Calculated properties

r²SCAN+rVV10 run on chromium-doped wurtzite AlN (33.3% of cation sites), stress-free, one quasi-random Al32Cr16N48 cell, uniform polarization reversal through the layered hexagonal structure (remark: an electronic state is unsure) finished: cell volume per cation at the saddle point = 20.46 Å^3, saddle-point c/a ratio = 1.317
r²SCAN+rVV10 run on orthorhombic Pca2₁ HfO2, (001) film at +1% biaxial strain, uniform polarization reversal with the polar and spacer layers swapping roles (remark: not checked against measurements) finished: P_s along c (ΔP/2) = 50.5 μC/cm2
detailed balance with unit sticking on rev-vdW-DF2 run on SiCl3CH3(ads) on Mo5Si3(110) with Si termination (remark: this method missed its lab check on binding energies) finished: common logarithm of the desorption rate coefficient k_des in s⁻¹ at 200 °C = 12.2, common logarithm of the desorption rate coefficient k_des in s⁻¹ at 300 °C = 12.8, common logarithm of the desorption rate coefficient k_des in s⁻¹ at 400 °C = 13.2
DD-r²SCAN run on low quartz (SiO2), fluorine on the oxygen site (F_O), in its lowest form at each charge (remark: not checked against measurements) finished: lowest principal value of the defect elastic dipole, q = -1, Fermi energy at the valence-band maximum (expansion positive) = -3.5 eV, middle eigenvalue of the elastic dipole tensor, charge state -1, E_F at the valence band maximum (positive for lattice expansion) = -0.8 eV, highest principal component of the elastic dipole tensor, P_max (charge state -1, Fermi level at the valence band maximum, positive for expansion of the host) = 3.9 eV
optB88-vdW//rev-vdW-DF2 run on *SiH3N(C(CH3)(NCH3))(CH3) → *Me-amd + *SiH3 on CoSi2(111) (Si-term.), Me-amd: N,N'-dimethylacetamidinate (remark: not checked against measurements) finished: ΔE of reaction with adsorbates at infinite separation = -0.89 eV
ωB97X-D3(BJ) run on gaseous GaHBr2⁻, doublet, anion of: dibromohydridogallium finished: q_Hirshfeld(Ga) = 0.01 e, q_Hirshfeld(H) = -0.18 e, q_Hirshfeld per Br atom = -0.41 e, Hirshfeld N_α − N_β for the Ga atom = 0.70, Hirshfeld N_α − N_β for the H atom = 0.11, Hirshfeld spin population on each Br atom = 0.10
HSE06 on r²SCAN+rVV10 geometries run on Ti-site co-substituted BaTiO3 perovskite (1 Y + 1 Ta, 8-f.u. cell), lowest arrangement found, stress-free, space group Cm (remark: not checked against measurements) finished: calculated band gap E_g = 3.63 eV
DFT-PBEsol run on B4 ZnO, silicon on the zinc site complexed with a zinc-site vacancy (Si_Zn–V_Zn), in the lowest form on its migration path (remark: a rival form or path lies close; not checked against measurements) finished: P_min (q = 0), lowest principal value of the elastic dipole tensor P_ij (P > 0 for expansion) = -4.3 eV, middle principal value of the elastic dipole tensor P_ij at q = 0 (positive = expands the crystal) = -3.5 eV, largest eigenvalue of the defect force-dipole tensor at charge 0 (positive when the defect expands the lattice) = -1.1 eV